{"formula": "monoclinic Al1 N6 Sc2 Y3", "sg": "No. 8", "xc": "MACE-MPA-0 (machine-learned potential)", "compression modulus [GPa]": 174}
{"formula": "trigonal Cd1 Te2 Zn1", "sg": "No. 156", "xc": "PET-OMAD-S (machine-learned potential)", "isotropic shear modulus μ (Hill approximation) [GPa]": 17.28, "aggregate Young's modulus Y (VRH) [GPa]": 45.71, "elastic stiffness coefficient c11 [GPa]": 64.64, "elastic stiffness coefficient c12 [GPa]": 33.47, "elastic stiffness coefficient c13 [GPa]": 26.60, "elastic stiffness coefficient c33 [GPa]": 85.18}
{"formula": "Zr4Nb2CN5", "sg": "Pm", "case": "+2% biaxial strain in the (100) plane, other dimensions held", "xc": "SevenNet-l3i5 (machine-learned potential)", "E_strained − E_unstrained [meV per atom]": 17.08, "average in-plane normal stress (+ tensile, − compressive) [GPa]": 10.91}
{"formula": "monoclinic As1 Nb4 P3", "sg": "No. 5", "case": "(001)-plane biaxial strain: -2%", "xc": "DFT-LDA", "a [Å]": 4.623, "b lattice parameter [Å]": 11.09, "lattice parameter c [Å]": 4.758, "calculated density [g/cm3]": 7.347, "average distance from each atom to its closest neighbor [Å]": 2.472, "smallest first-neighbour distance of niobium [Å]": 2.460}